Computed values

[r2SCAN+rVV10] NaLiIn2Te4 (R-3m): crystallographic density Dx = 5.65 g/cc, signed distance to the hull of all other phases (positive above) = 60 meV/atom, cohesive energy = 2.94 eV per atom